DFT results

Q: What does DFT (r2SCAN) give for a Zn dopant on an Au site in B11 AuTi (1-in-16 replacement)?
A: The a-axis length is 3.315 Å, the c-axis length is 6.091 Å, the avg. dopant–NN distance (14 neighbors) is 2.965 Å and the lattice volume change on a per-atom basis is -0.545 %.

Task: estimate the DFT (r2SCAN) result for In substituting for Sn in Au5Ag5Sn2 [C2/m] (1 in 6).
Answer: a-axis length 12.83 Å, lattice parameter b 4.170 Å, c-axis length 9.262 Å, avg. dopant–NN distance (12 neighbors) 2.963 Å and lattice volume change on a per-atom basis -0.312 %

Q: What does DFT-PBEsol give for an O dopant on a N site in CdCo3N [#221] (with 25% oxygen)?
A: The a-axis length is 3.796 Å, the avg. dopant–NN distance (6 neighbors) is 1.939 Å and the lattice volume change on a per-atom basis is 0.948 %.

Q: What does DFT (r2SCAN) give for a Li dopant on an Au site in AsAuC2Ti4 [#187] (1-in-4 replacement)?
A: The a-axis length is 3.120 Å, the c-axis length is 12.89 Å, the avg. dopant–NN distance (12 neighbors) is 3.011 Å and the lattice volume change on a per-atom basis is 0.142 %.

Task: estimate the r2SCAN+rVV10 result for CoPt3Se8 [#166].
Answer: a-axis length 7.300 Å and c-axis length 16.59 Å

Q: What does DFT (r2SCAN) give for Co5Ni2Al7 [P-1]?
A: The a-axis length is 4.027 Å, the lattice parameter b is 6.364 Å and the c-axis length is 6.977 Å.

Task: estimate the DFT (r2SCAN) result for Ba substituting for Ac in RbNa2AcI6 [R3] (1 in 4).
Answer: a-axis length 8.323 Å, c-axis length 22.92 Å, avg. dopant–NN distance (6 neighbors) 3.467 Å and lattice volume change on a per-atom basis 0.058 %

Q: What does DFT (r2SCAN) give for Al5As3InN3 [#8]?
A: The a-axis length is 13.32 Å, the lattice parameter b is 3.628 Å and the c-axis length is 8.569 Å.